Relaxed structures from a DFT study of these cases:
- WOCl4 adsorbed on a full inhibitor layer of butanethiol (bound by BuSH → C4H9S* + ½ H2; 5.6 per nm²) on bare TiN(100)
- the reaction [C4H9S]* + WOCl4 → Cl* + [C4H9S]WOCl3 at a full inhibitor layer of butanethiol (bound by BuSH → C4H9S* + ½ H2; 5.6 per nm²) on bare TiN(100)
- WOCl4 adsorbed on a full inhibitor layer of butanethiol (bound by BuSH → C4H9S* + ½ H2; 5.6 per nm²), less one molecule per cell, on bare TiN(100)
- the reaction [C4H9S]* + WOCl4 → Cl* + [C4H9S]WOCl3* at a full inhibitor layer of butanethiol (bound by BuSH → C4H9S* + ½ H2; 5.6 per nm²), less one molecule per cell, on bare TiN(100)
- the reaction WOCl4 → WOCl3* + Cl* at a full inhibitor layer of butanethiol (bound by BuSH → C4H9S* + ½ H2; 5.6 per nm²), less one molecule per cell, on bare TiN(100)

They can include metastable forms and reference structures, such as a clean host or a free molecule. Learned potentials proposed many of the starting structures, and made any amorphous part.

A slab (C36Cl4H81N80OS9Ti80W), relaxed in r2SCAN+rVV10 with the first 80 atoms held:
292
Lattice="13.3585 0 0 0 13.3585 0 0 0 30" pbc="T T F"
N 0 0 6
N 6.679 0 6
Ti 4.676 0.668 6
Ti 11.355 0.668 6
N 2.672 1.336 6
N 9.351 1.336 6
Ti 0.668 2.004 6
Ti 7.347 2.004 6
N 5.343 2.672 6
N 12.023 2.672 6
Ti 3.34 3.34 6
Ti 10.019 3.34 6
N 1.336 4.008 6
N 8.015 4.008 6
Ti 6.011 4.676 6
Ti 12.691 4.676 6
N 4.008 5.343 6
N 10.687 5.343 6
Ti 2.004 6.011 6
Ti 8.683 6.011 6
N 0 6.679 6
N 6.679 6.679 6
Ti 4.676 7.347 6
Ti 11.355 7.347 6
N 2.672 8.015 6
N 9.351 8.015 6
Ti 0.668 8.683 6
Ti 7.347 8.683 6
N 5.343 9.351 6
N 12.023 9.351 6
Ti 3.34 10.019 6
Ti 10.019 10.019 6
N 1.336 10.687 6
N 8.015 10.687 6
Ti 6.011 11.355 6
Ti 12.691 11.355 6
N 4.008 12.023 6
N 10.687 12.023 6
Ti 2.004 12.691 6
Ti 8.683 12.691 6
Ti 0 0 8.112
Ti 6.679 0 8.112
N 4.676 0.668 8.112
N 11.355 0.668 8.112
Ti 2.672 1.336 8.112
Ti 9.351 1.336 8.112
N 0.668 2.004 8.112
N 7.347 2.004 8.112
Ti 5.343 2.672 8.112
Ti 12.023 2.672 8.112
N 3.34 3.34 8.112
N 10.019 3.34 8.112
Ti 1.336 4.008 8.112
Ti 8.015 4.008 8.112
N 6.011 4.676 8.112
N 12.691 4.676 8.112
Ti 4.008 5.343 8.112
Ti 10.687 5.343 8.112
N 2.004 6.011 8.112
N 8.683 6.011 8.112
Ti 0 6.679 8.112
Ti 6.679 6.679 8.112
N 4.676 7.347 8.112
N 11.355 7.347 8.112
Ti 2.672 8.015 8.112
Ti 9.351 8.015 8.112
N 0.668 8.683 8.112
N 7.347 8.683 8.112
Ti 5.343 9.351 8.112
Ti 12.023 9.351 8.112
N 3.34 10.019 8.112
N 10.019 10.019 8.112
Ti 1.336 10.687 8.112
Ti 8.015 10.687 8.112
N 6.011 11.355 8.112
N 12.691 11.355 8.112
Ti 4.008 12.023 8.112
Ti 10.687 12.023 8.112
N 2.004 12.691 8.112
N 8.683 12.691 8.112
Ti 4.684 0.656 10.207
Ti 11.373 0.651 10.232
Ti 7.359 2.003 10.22
Ti 10.017 3.323 10.224
Ti 3.333 3.358 10.24
N 8.016 4.003 10.246
Ti 6.008 4.658 10.22
Ti 12.704 4.67 10.23
N 10.681 5.341 10.245
Ti 1.995 5.99 10.224
Ti 8.664 6.01 10.213
Ti 4.684 7.352 10.217
Ti 11.346 7.354 10.22
N 2.671 8.01 10.244
Ti 0.665 8.707 10.209
Ti 7.332 8.68 10.229
N 5.335 9.352 10.247
Ti 3.329 10.026 10.211
Ti 10.036 10.035 10.236
N 1.333 10.692 10.237
Ti 6.026 11.342 10.225
Ti 12.697 11.348 10.246
N 4.009 12.018 10.248
Ti 1.982 12.683 10.221
Ti 8.684 12.67 10.235
N 0.002 0.001 10.255
N 2.67 1.34 10.261
N 9.357 1.32 10.26
Ti 0.661 2.027 10.348
N 5.345 2.661 10.257
N 12.028 2.669 10.274
N 1.337 4.008 10.257
N 4.009 5.345 10.262
N 6.671 6.671 10.258
N 13.352 6.687 10.265
N 9.342 8.02 10.255
N 12.023 9.347 10.277
N 8.02 10.673 10.277
N 10.691 12.021 10.26
N 6.685 13.351 10.254
N 4.658 0.638 12.249
Ti 10.658 5.345 12.239
Ti 2.668 8.007 12.237
N 0.711 8.707 12.22
N 11.354 0.66 12.279
Ti 9.347 1.312 12.278
N 7.384 2.02 12.298
Ti 5.381 2.646 12.281
N 10.001 3.329 12.264
N 6.024 4.634 12.269
N 12.669 4.71 12.34
N 1.998 6.046 12.311
N 8.683 6.038 12.294
Ti 6.655 6.66 12.287
N 11.279 7.321 12.264
N 4.676 7.381 12.287
N 7.286 8.648 12.26
N 3.318 10.014 12.278
N 10.064 10.047 12.277
Ti 8.016 10.642 12.338
N 6.031 11.363 12.315
Ti 4.009 12 12.252
N 2.019 12.685 12.276
N 8.651 12.657 12.302
Ti 2.741 1.332 12.358
N 0.679 2.02 12.441
N 3.371 3.357 12.351
Ti 1.349 4.101 12.363
Ti 13.336 6.703 12.4
Ti 9.342 8.003 12.404
Ti 12.047 9.32 12.36
N 12.701 11.324 12.372
Ti 13.346 13.287 12.356
Ti 12.003 2.705 12.479
Ti 8.02 4.003 12.463
Ti 4.038 5.329 12.477
Ti 5.333 9.352 12.504
Ti 6.673 13.343 12.451
Ti 1.366 10.68 12.588
Ti 10.651 12.033 12.565
O 0.091 0.105 14.343
S 13.042 7.837 14.527
W 0.492 1.817 14.573
S 9.141 9.01 14.581
S 6.571 0.838 14.675
Cl 2.911 1.305 14.743
S 8.296 4.712 14.712
S 4.519 6.017 14.686
S 5.38 10.06 14.747
Cl 1.282 4.235 14.79
S 10.496 12.727 14.798
S 11.68 2.584 14.878
S 1.715 10.641 14.857
H 10.927 6.813 15.075
H 7.137 7.888 15.328
H 12.731 10.542 15.425
H 8.361 11.805 15.462
H 3.768 3.917 15.645
H 12.322 5.837 15.589
C 11.914 6.85 15.554
H 4.722 12.895 15.564
H 3.589 8.738 15.689
H 6.763 3.244 15.834
C 8.126 8.065 15.765
H 8.598 7.089 15.889
C 0.244 10.999 15.899
H 0.11 12.078 15.892
C 4.272 4.805 16.029
C 9.32 11.965 15.964
C 5.668 13.264 15.964
C 7.744 3.647 16.085
C 4.546 9.105 16.066
H 8.416 2.79 16.161
H 9.73 10.986 16.215
H 6.269 12.386 16.21
H 10.614 4.19 16.251
H 5.168 8.236 16.283
H 5.26 4.51 16.385
C 11.367 3.435 16.488
H 12.314 3.914 16.737
H 2.542 5.862 16.745
H 8.65 0.391 16.948
H 4.901 1.689 16.893
Cl 0.722 1.759 16.877
C 11.82 7.455 16.949
H 11.44 8.478 16.864
H 7.472 9.741 16.932
H 3.728 10.841 17.025
C 8.03 8.812 17.087
C 5.459 0.79 17.183
H 7.061 5.337 17.206
C 3.475 5.457 17.152
C 9.179 12.826 17.207
H 9.917 2.093 17.3
H 0.617 9.43 17.327
C 4.352 9.982 17.29
C 0.433 10.509 17.319
C 7.703 4.463 17.365
H 9.939 6.552 17.431
H 12.826 7.531 17.375
H 9.038 9.107 17.404
H 6.437 1.131 17.538
H 4.036 6.315 17.539
H 11.579 1.597 17.575
C 10.91 2.46 17.559
H 8.701 4.86 17.579
H 5.32 10.388 17.606
H 10.175 13.112 17.556
H 11.668 10.414 17.706
H 1.303 11.002 17.764
H 2.63 3.616 17.883
C 10.933 6.643 17.88
H 6.407 7.631 17.88
H 11.331 5.629 17.958
H 7.452 11.812 18.016
H 3.723 13.137 17.979
H 2.759 8.801 18.119
C 7.39 7.994 18.204
C 12.567 10.848 18.166
H 12.44 11.936 18.168
C 4.722 0.079 18.314
H 6.219 3.249 18.34
C 3.162 4.486 18.284
C 8.455 12.11 18.341
H 7.994 7.102 18.388
C 3.712 9.227 18.452
C 7.201 3.674 18.568
H 8.989 11.184 18.575
H 5.26 12.519 18.573
H 7.868 2.824 18.75
H 4.098 4.107 18.709
H 4.346 8.376 18.728
H 12.801 4.13 18.899
C 10.884 3.085 18.959
H 10.248 3.978 18.957
H 1.403 5.549 18.966
H 10.477 8.274 19.241
H 3.993 1.846 19.324
C 10.821 7.237 19.276
H 7.824 0.543 19.388
C 2.33 5.141 19.377
H 6.635 9.675 19.355
H 2.859 10.981 19.428
Cl 1.131 0.104 19.477
C 12.263 3.408 19.52
C 7.249 8.783 19.498
C 4.579 0.954 19.551
H 10.388 2.367 19.621
H 12.88 2.509 19.587
H 12.956 9.295 19.631
C 12.727 10.364 19.599
C 8.357 12.97 19.593
H 6.416 5.372 19.662
C 3.489 10.12 19.666
C 7.102 4.535 19.819
H 2.872 5.967 19.845
H 11.789 7.231 19.781
H 5.556 1.266 19.933
H 10.122 6.67 19.894
H 8.225 9.11 19.865
H 4.438 10.507 20.046
H 9.352 13.227 19.965
H 8.076 4.952 20.091
H 0.18 10.912 20.08
H 2.062 4.424 20.155
H 11.819 10.532 20.183
H 4.044 0.424 20.338
H 6.784 8.182 20.282
H 7.822 12.454 20.391
H 12.18 3.841 20.519
H 3.007 9.571 20.477
H 6.735 3.959 20.67

A slab (C36Cl4H81N80OS9Ti80W), relaxed in r2SCAN+rVV10 with the first 80 atoms held:
292
Lattice="13.3585 0 0 0 13.3585 0 0 0 30" pbc="T T F"
N 0 0 6
N 6.679 0 6
Ti 4.676 0.668 6
Ti 11.355 0.668 6
N 2.672 1.336 6
N 9.351 1.336 6
Ti 0.668 2.004 6
Ti 7.347 2.004 6
N 5.343 2.672 6
N 12.023 2.672 6
Ti 3.34 3.34 6
Ti 10.019 3.34 6
N 1.336 4.008 6
N 8.015 4.008 6
Ti 6.011 4.676 6
Ti 12.691 4.676 6
N 4.008 5.343 6
N 10.687 5.343 6
Ti 2.004 6.011 6
Ti 8.683 6.011 6
N 0 6.679 6
N 6.679 6.679 6
Ti 4.676 7.347 6
Ti 11.355 7.347 6
N 2.672 8.015 6
N 9.351 8.015 6
Ti 0.668 8.683 6
Ti 7.347 8.683 6
N 5.343 9.351 6
N 12.023 9.351 6
Ti 3.34 10.019 6
Ti 10.019 10.019 6
N 1.336 10.687 6
N 8.015 10.687 6
Ti 6.011 11.355 6
Ti 12.691 11.355 6
N 4.008 12.023 6
N 10.687 12.023 6
Ti 2.004 12.691 6
Ti 8.683 12.691 6
Ti 0 0 8.112
Ti 6.679 0 8.112
N 4.676 0.668 8.112
N 11.355 0.668 8.112
Ti 2.672 1.336 8.112
Ti 9.351 1.336 8.112
N 0.668 2.004 8.112
N 7.347 2.004 8.112
Ti 5.343 2.672 8.112
Ti 12.023 2.672 8.112
N 3.34 3.34 8.112
N 10.019 3.34 8.112
Ti 1.336 4.008 8.112
Ti 8.015 4.008 8.112
N 6.011 4.676 8.112
N 12.691 4.676 8.112
Ti 4.008 5.343 8.112
Ti 10.687 5.343 8.112
N 2.004 6.011 8.112
N 8.683 6.011 8.112
Ti 0 6.679 8.112
Ti 6.679 6.679 8.112
N 4.676 7.347 8.112
N 11.355 7.347 8.112
Ti 2.672 8.015 8.112
Ti 9.351 8.015 8.112
N 0.668 8.683 8.112
N 7.347 8.683 8.112
Ti 5.343 9.351 8.112
Ti 12.023 9.351 8.112
N 3.34 10.019 8.112
N 10.019 10.019 8.112
Ti 1.336 10.687 8.112
Ti 8.015 10.687 8.112
N 6.011 11.355 8.112
N 12.691 11.355 8.112
Ti 4.008 12.023 8.112
Ti 10.687 12.023 8.112
N 2.004 12.691 8.112
N 8.683 12.691 8.112
Ti 4.666 0.661 10.236
Ti 11.373 0.668 10.23
Ti 0.668 2.006 10.247
Ti 7.364 2.011 10.223
Ti 3.332 3.343 10.238
Ti 5.998 4.665 10.246
Ti 12.679 4.666 10.23
Ti 1.995 6.008 10.22
Ti 8.694 6.009 10.219
Ti 4.68 7.349 10.218
Ti 11.337 7.352 10.208
Ti 0.669 8.701 10.215
Ti 7.33 8.671 10.235
Ti 3.321 10.01 10.237
Ti 10.039 10.025 10.218
Ti 12.683 11.349 10.224
Ti 6.022 11.36 10.216
Ti 2.013 12.691 10.225
Ti 8.673 12.687 10.235
N 6.678 0.008 10.26
N 2.671 1.34 10.256
N 9.364 1.33 10.282
N 5.343 2.662 10.277
N 12.023 2.67 10.262
Ti 10.026 3.339 10.26
N 1.33 4.008 10.255
N 8.015 4.013 10.274
N 3.999 5.345 10.27
N 10.689 5.34 10.258
N 6.679 6.665 10.268
N 13.349 6.685 10.263
N 2.67 8.008 10.265
N 9.338 8.026 10.265
N 12.025 9.35 10.252
N 5.333 9.358 10.266
N 1.33 10.692 10.274
N 8.02 10.674 10.265
N 4.012 12.012 10.269
N 10.682 12.029 10.257
N 0.01 13.351 10.278
N 7.41 2.041 12.241
N 8.718 6.049 12.226
N 4.724 7.373 12.238
N 11.328 7.373 12.22
N 6.074 11.383 12.241
N 2.064 12.702 12.239
N 4.632 0.632 12.3
N 11.411 0.669 12.258
N 0.669 1.987 12.329
N 5.924 4.633 12.283
N 12.683 4.686 12.322
N 1.947 6.015 12.254
Ti 13.332 6.71 12.297
N 7.262 8.637 12.279
N 0.71 8.685 12.256
N 3.263 9.98 12.296
N 10.079 10.044 12.256
N 12.626 11.323 12.274
N 8.612 12.654 12.28
Ti 6.68 0.015 12.389
Ti 9.37 1.296 12.372
Ti 2.669 1.363 12.357
Ti 5.353 2.643 12.358
Ti 12.038 2.664 12.355
N 10.017 3.338 12.412
N 3.354 3.358 12.351
Ti 1.326 4.046 12.369
Ti 8.025 4.023 12.391
Ti 3.988 5.356 12.378
Ti 10.698 5.357 12.43
Ti 6.68 6.649 12.383
Ti 2.681 7.984 12.38
Ti 9.346 8.034 12.381
Ti 12.037 9.337 12.436
Ti 5.327 9.368 12.375
Ti 1.317 10.692 12.417
Ti 8.022 10.661 12.361
Ti 4.024 12.006 12.373
Ti 10.685 12.026 12.379
Ti 0.027 13.328 12.39
O 1.397 4.248 14.362
S 6.499 1.328 14.532
S 7.534 5.372 14.481
S 3.708 6.863 14.542
S 8.882 9.38 14.468
S 4.949 10.814 14.484
S 0.956 12.138 14.492
S 10.269 13.203 14.525
S 12.915 8.607 14.627
Cl 10.741 5.862 14.66
Cl 2.518 1.592 14.854
S 12.268 2.269 15.061
H 6.72 8.499 15.115
H 5.357 4.565 15.205
H 2.779 10.031 15.217
H 8.114 12.349 15.215
H 12.189 11.471 15.405
H 4.589 0.24 15.524
H 9.955 2.229 15.507
H 10.59 3.878 15.591
H 1.633 6.276 15.615
C 7.68 8.65 15.622
W 0.847 3.25 15.693
C 6.35 4.664 15.66
C 3.744 10.213 15.704
C 9.094 12.457 15.694
H 10.962 7.958 15.85
C 13.193 11.608 15.812
C 5.568 0.55 15.887
C 10.739 2.859 15.932
H 6.716 3.661 15.884
C 2.669 6.31 15.942
H 8.07 7.663 15.883
H 9.463 11.453 15.907
C 11.764 8.663 16.046
H 4.122 9.248 16.044
H 11.319 9.661 16.067
H 0.202 10.633 16.133
H 2.988 5.287 16.175
H 6.113 12.998 16.15
H 3.128 12.108 16.514
H 7.1 10.49 16.56
H 12.702 0.163 16.664
H 5.815 6.47 16.684
H 8.566 0.895 16.755
H 4.861 2.36 16.797
Cl 13.046 4.941 16.763
C 6.315 5.525 16.914
C 7.52 9.524 16.856
C 3.609 11.189 16.865
H 2.252 8.125 16.989
C 13.185 12.591 16.974
C 9.03 13.284 16.967
C 5.447 1.48 17.082
H 7.344 5.776 17.197
C 2.801 7.198 17.173
H 4.609 11.47 17.211
H 0.855 12.853 17.244
H 10.056 0.127 17.283
H 12.937 7.382 17.308
H 3.85 7.477 17.325
H 8.511 9.722 17.28
H 6.444 1.841 17.361
C 10.732 2.807 17.447
C 12.453 8.359 17.365
H 9.484 4.554 17.501
H 5.663 8.651 17.492
H 13.249 9.089 17.545
H 8.592 3.052 17.612
H 9.782 7.356 17.595
Cl 1.699 2.564 17.735
H 1.828 10.308 17.687
H 10.718 1.781 17.812
H 4.617 4.554 17.824
H 7.283 12.353 17.823
H 11.627 3.276 17.855
C 6.644 8.877 17.922
H 11.445 11.732 17.909
H 3.788 0.489 17.998
C 9.502 3.558 17.96
C 2.83 10.592 18.031
C 5.642 4.834 18.092
C 8.306 12.6 18.118
H 7.081 7.916 18.204
C 12.466 12.018 18.193
C 4.794 0.806 18.283
H 6.165 3.896 18.296
H 1.268 6.163 18.279
H 3.318 9.664 18.337
H 8.797 11.646 18.334
H 10.914 6.287 18.414
C 2.28 6.533 18.447
C 10.427 7.263 18.473
C 11.467 8.377 18.536
H 12.961 11.092 18.507
H 5.347 13.252 18.531
H 10.966 9.353 18.574
H 2.886 5.648 18.664
H 5.993 10.691 18.931
H 2.235 12.458 18.981
H 11.936 0.569 19.084
H 7.817 1.065 19.184
H 5.119 6.636 19.187
C 6.467 9.735 19.168
C 2.716 11.512 19.238
H 4.135 2.6 19.308
C 8.287 0.097 19.375
C 5.636 5.688 19.351
H 9.785 7.268 19.357
C 12.43 12.994 19.361
C 4.715 1.698 19.513
C 9.483 3.689 19.476
H 1.611 8.318 19.481
H 12.033 8.289 19.469
C 2.277 7.468 19.649
H 7.43 9.952 19.638
H 3.701 11.745 19.649
H 9.303 0.288 19.73
H 6.657 5.921 19.668
H 0.083 13.251 19.685
H 5.709 2.007 19.846
H 8.582 4.201 19.821
H 10.347 4.26 19.825
H 3.274 7.869 19.857
H 5.842 9.229 19.907
H 9.517 2.711 19.96
H 2.127 11.043 20.03
H 5.139 5.175 20.177
H 11.9 12.573 20.219
H 7.735 12.97 20.182
H 4.234 1.176 20.344
H 1.937 6.949 20.547

A slab (C36Cl4H81N80OS9Ti80W, net moment 1 μB), relaxed in r2SCAN+rVV10 with the first 80 atoms held:
292
Lattice="13.3585 0 0 0 13.3585 0 0 0 30" pbc="T T F"
N 0 0 6
N 6.679 0 6
Ti 4.676 0.668 6
Ti 11.355 0.668 6
N 2.672 1.336 6
N 9.351 1.336 6
Ti 0.668 2.004 6
Ti 7.347 2.004 6
N 5.343 2.672 6
N 12.023 2.672 6
Ti 3.34 3.34 6
Ti 10.019 3.34 6
N 1.336 4.008 6
N 8.015 4.008 6
Ti 6.011 4.676 6
Ti 12.691 4.676 6
N 4.008 5.343 6
N 10.687 5.343 6
Ti 2.004 6.011 6
Ti 8.683 6.011 6
N 0 6.679 6
N 6.679 6.679 6
Ti 4.676 7.347 6
Ti 11.355 7.347 6
N 2.672 8.015 6
N 9.351 8.015 6
Ti 0.668 8.683 6
Ti 7.347 8.683 6
N 5.343 9.351 6
N 12.023 9.351 6
Ti 3.34 10.019 6
Ti 10.019 10.019 6
N 1.336 10.687 6
N 8.015 10.687 6
Ti 6.011 11.355 6
Ti 12.691 11.355 6
N 4.008 12.023 6
N 10.687 12.023 6
Ti 2.004 12.691 6
Ti 8.683 12.691 6
Ti 0 0 8.112
Ti 6.679 0 8.112
N 4.676 0.668 8.112
N 11.355 0.668 8.112
Ti 2.672 1.336 8.112
Ti 9.351 1.336 8.112
N 0.668 2.004 8.112
N 7.347 2.004 8.112
Ti 5.343 2.672 8.112
Ti 12.023 2.672 8.112
N 3.34 3.34 8.112
N 10.019 3.34 8.112
Ti 1.336 4.008 8.112
Ti 8.015 4.008 8.112
N 6.011 4.676 8.112
N 12.691 4.676 8.112
Ti 4.008 5.343 8.112
Ti 10.687 5.343 8.112
N 2.004 6.011 8.112
N 8.683 6.011 8.112
Ti 0 6.679 8.112
Ti 6.679 6.679 8.112
N 4.676 7.347 8.112
N 11.355 7.347 8.112
Ti 2.672 8.015 8.112
Ti 9.351 8.015 8.112
N 0.668 8.683 8.112
N 7.347 8.683 8.112
Ti 5.343 9.351 8.112
Ti 12.023 9.351 8.112
N 3.34 10.019 8.112
N 10.019 10.019 8.112
Ti 1.336 10.687 8.112
Ti 8.015 10.687 8.112
N 6.011 11.355 8.112
N 12.691 11.355 8.112
Ti 4.008 12.023 8.112
Ti 10.687 12.023 8.112
N 2.004 12.691 8.112
N 8.683 12.691 8.112
Ti 4.667 0.66 10.237
Ti 11.372 0.666 10.229
Ti 0.671 2.004 10.248
Ti 7.364 2.01 10.223
Ti 3.333 3.343 10.243
N 1.33 4.008 10.248
Ti 5.998 4.665 10.245
Ti 12.68 4.669 10.232
Ti 1.995 6.008 10.222
Ti 8.693 6.01 10.219
Ti 4.68 7.349 10.218
Ti 11.337 7.352 10.209
Ti 0.669 8.7 10.215
Ti 7.33 8.671 10.235
Ti 3.322 10.01 10.237
Ti 10.039 10.026 10.219
Ti 12.684 11.349 10.225
Ti 6.022 11.36 10.217
Ti 2.013 12.691 10.225
Ti 8.672 12.687 10.234
N 6.678 0.008 10.26
N 2.671 1.34 10.257
N 9.363 1.33 10.281
N 5.343 2.662 10.277
N 12.023 2.67 10.26
Ti 10.022 3.339 10.258
N 8.015 4.013 10.274
N 4 5.345 10.27
N 10.688 5.34 10.258
N 6.679 6.666 10.268
N 13.35 6.686 10.263
N 2.67 8.008 10.265
N 9.338 8.026 10.264
N 12.025 9.349 10.253
N 5.334 9.358 10.266
N 1.331 10.692 10.274
N 8.02 10.674 10.265
N 4.011 12.012 10.27
N 10.682 12.029 10.256
N 0.01 13.351 10.277
N 7.409 2.04 12.242
N 8.719 6.049 12.228
N 4.724 7.373 12.241
N 11.326 7.37 12.224
N 6.075 11.383 12.241
N 2.063 12.703 12.243
N 4.632 0.632 12.303
N 11.412 0.672 12.261
Ti 2.666 1.363 12.346
N 0.667 1.992 12.337
Ti 12.037 2.663 12.331
Ti 1.329 4.05 12.348
N 5.926 4.633 12.282
N 12.684 4.686 12.325
N 1.947 6.016 12.262
Ti 13.33 6.71 12.301
N 7.263 8.638 12.279
N 0.711 8.687 12.255
N 3.264 9.981 12.296
N 10.079 10.044 12.257
N 12.627 11.323 12.275
N 8.614 12.655 12.28
Ti 6.68 0.016 12.389
Ti 9.369 1.297 12.37
Ti 5.35 2.643 12.357
N 10.017 3.336 12.41
N 3.355 3.356 12.361
Ti 8.024 4.023 12.39
Ti 3.991 5.356 12.376
Ti 10.698 5.354 12.427
Ti 6.68 6.649 12.383
Ti 2.68 7.983 12.378
Ti 9.346 8.034 12.378
Ti 12.038 9.338 12.432
Ti 5.328 9.369 12.374
Ti 1.319 10.694 12.414
Ti 8.023 10.663 12.36
Ti 4.025 12.006 12.373
Ti 10.686 12.027 12.375
Ti 0.026 13.325 12.384
O 1.378 4.194 14.365
S 6.505 1.327 14.538
S 7.534 5.374 14.484
S 3.709 6.858 14.545
S 8.881 9.378 14.469
S 4.951 10.816 14.485
S 0.95 12.136 14.498
S 10.271 13.207 14.527
S 12.919 8.589 14.623
Cl 10.748 5.825 14.67
Cl 2.513 1.584 14.897
S 12.278 2.212 15.119
H 6.717 8.503 15.115
H 5.355 4.568 15.206
H 2.78 10.036 15.218
H 8.12 12.355 15.228
H 12.185 11.456 15.407
H 4.601 0.235 15.539
H 9.979 2.22 15.564
H 10.645 3.857 15.641
H 1.629 6.269 15.607
C 7.678 8.65 15.622
W 0.86 3.237 15.729
C 6.348 4.666 15.661
C 3.746 10.214 15.704
C 9.103 12.457 15.701
H 10.96 7.933 15.837
C 13.189 11.591 15.815
C 5.581 0.547 15.897
H 6.713 3.663 15.887
C 2.663 6.304 15.94
H 8.063 7.662 15.882
H 9.473 11.451 15.905
C 10.77 2.837 15.994
C 11.762 8.637 16.038
H 4.121 9.248 16.042
H 11.318 9.635 16.062
H 0.201 10.613 16.124
H 2.985 5.282 16.178
H 6.127 12.995 16.158
H 3.13 12.108 16.518
H 7.102 10.49 16.564
H 12.675 0.124 16.696
H 5.812 6.474 16.683
H 8.587 0.889 16.774
H 4.875 2.354 16.813
Cl 13.053 4.912 16.781
C 6.309 5.527 16.916
C 7.52 9.522 16.858
C 3.613 11.189 16.867
H 2.248 8.124 16.979
C 13.177 12.558 16.99
C 9.05 13.276 16.978
C 5.464 1.476 17.094
H 7.338 5.776 17.203
C 2.791 7.195 17.17
H 4.614 11.469 17.211
H 10.08 0.114 17.289
H 12.93 7.354 17.301
H 3.841 7.47 17.323
H 8.512 9.718 17.282
H 0.845 12.834 17.255
H 6.463 1.84 17.367
C 12.447 8.331 17.359
C 10.739 2.796 17.509
H 9.485 4.54 17.516
H 5.661 8.653 17.495
H 13.245 9.057 17.54
H 8.596 3.037 17.625
H 9.783 7.322 17.583
H 1.836 10.302 17.691
Cl 1.774 2.631 17.772
H 4.606 4.559 17.818
H 7.307 12.34 17.833
H 10.718 1.773 17.883
H 11.625 3.27 17.931
C 6.644 8.877 17.925
H 11.459 11.659 17.924
H 3.812 0.485 18.022
C 9.496 3.55 17.986
C 2.837 10.589 18.033
C 5.63 4.838 18.091
C 8.33 12.589 18.129
H 7.079 7.914 18.206
C 12.476 11.962 18.207
C 4.821 0.799 18.298
H 6.151 3.899 18.297
H 1.249 6.181 18.285
H 3.329 9.662 18.338
H 8.822 11.635 18.343
H 10.91 6.258 18.417
C 2.265 6.541 18.448
C 10.422 7.234 18.465
C 11.461 8.349 18.529
H 12.989 11.043 18.512
H 5.375 13.243 18.538
H 10.959 9.324 18.566
H 2.861 5.649 18.667
H 5.996 10.691 18.934
H 2.237 12.453 18.984
H 11.901 0.49 19.118
H 7.835 1.051 19.196
H 5.1 6.637 19.186
C 6.469 9.734 19.171
C 2.721 11.508 19.241
H 4.182 2.593 19.338
H 9.774 7.244 19.345
C 8.308 0.084 19.387
C 5.619 5.691 19.351
C 12.423 12.926 19.384
C 4.757 1.686 19.534
C 9.444 3.696 19.5
H 1.609 8.331 19.481
H 12.027 8.262 19.463
C 2.273 7.479 19.647
H 7.432 9.949 19.641
H 9.322 0.276 19.745
H 6.638 5.928 19.67
H 3.706 11.745 19.65
H 0.07 13.207 19.703
H 8.534 4.21 19.818
H 3.271 7.876 19.849
H 5.756 1.989 19.859
H 10.298 4.273 19.863
H 5.843 9.229 19.91
H 9.468 2.723 19.995
H 2.135 11.038 20.035
H 5.121 5.176 20.176
H 11.91 12.485 20.241
H 7.755 12.955 20.193
H 4.281 1.163 20.366
H 1.934 6.963 20.548
